When a sheet of Pb2SSe is calculated with HSE06@PBE (remark: doubtful), the CBM depth below vacuum is 2.80 eV.
We ran DFT (PBEsol) on a sheet of Sb2SeTe2 and found that its CBM depth below vacuum is 4.37 eV.
We ran PBE0@PBE on an isolated sheet of Mo3S4Te2 (uniaxial strain of +0.8% parallel to the shortest primitive vector) (remark: doubtful) and found that its CBM depth below vacuum is 2.69 eV.
We ran rev-vdW-DF2 on an isolated sheet of Sn2SeS and found that its CBM depth below vacuum is 3.37 eV.
When a sheet of CdF2 (+1% biaxial strain in its plane) is calculated with HSE06 hybrid DFT, the CBM depth below vacuum is 4.37 eV.
We ran rSCAN on a sheet of Bi3SbS6 (remark: doubtful) and found that its CBM depth below vacuum is 5.29 eV.
When a sheet of In2SeS (-1.2% biaxial strain in its plane) is calculated with HSE06 hybrid DFT (remark: doubtful), the CBM depth below vacuum is 3.95 eV.
When an isolated sheet of NbOBrI is calculated with DFT (PBE), the CBM depth below vacuum is 4.54 eV.
We ran DFT (PBE) on a sheet of Ge2SSe (+1% biaxial strain in its plane) (remark: doubtful) and found that its CBM depth below vacuum is 3.32 eV.
When a sheet of BiInTe3 is calculated with PBE+D3(BJ) (remark: doubtful), the CBM depth below vacuum is 4.62 eV.
We ran r2SCAN meta-GGA on an isolated sheet of HfSeTe (biaxial strain ε∥ = +2.4%) (remark: doubtful) and found that its CBM depth below vacuum is 4.63 eV.
When a sheet of Sn3ZnO4 is calculated with revPBE+D3(BJ) (remark: doubtful), the CBM depth below vacuum is 2.60 eV.
We ran r2SCAN+D3(BJ) on an isolated sheet of TiPt2Se3S3 (remark: doubtful) and found that its CBM depth below vacuum is 5.51 eV.
We ran DFT (PBEsol) on an isolated sheet of InGaS2 (biaxial strain ε∥ = +1%) (remark: doubtful) and found that its CBM depth below vacuum is 4.31 eV.
We ran HSE06+D3(BJ) on a sheet of InGaSe2 (+1.5% biaxial strain in its plane) (remark: doubtful) and found that its CBM depth below vacuum is 4.04 eV.
We ran DFT-LDA on a sheet of Pt3S3Te2Se (-1% biaxial strain in its plane) (remark: doubtful) and found that its CBM depth below vacuum is 4.15 eV.
We ran RPBE on an isolated sheet of MoSeTe (remark: doubtful) and found that its CBM depth below vacuum is 3.49 eV.
We ran HSE06 hybrid DFT on a sheet of MoSSe (remark: doubtful) and found that its CBM depth below vacuum is 3.86 eV.
When an isolated sheet of Mo2S3Se is calculated with DFT (PBE) (remark: doubtful), the CBM depth below vacuum is 4.40 eV.
We ran DFT-LDA on an isolated sheet of As4S3Se3 and found that its CBM depth below vacuum is 5.14 eV.
When a sheet of TlGaSSe is calculated with HSE06 hybrid DFT (remark: doubtful), the CBM depth below vacuum is 4.59 eV.
We ran DFT (PBE) on an isolated sheet of TiSnS4 and found that its CBM depth below vacuum is 6.31 eV.
When an isolated sheet of SnGePCl is calculated with HSE03, the CBM depth below vacuum is 4.27 eV.
When a sheet of Zr2PtS3Se3 is calculated with PBE0@PBE, the CBM depth below vacuum is 4.21 eV.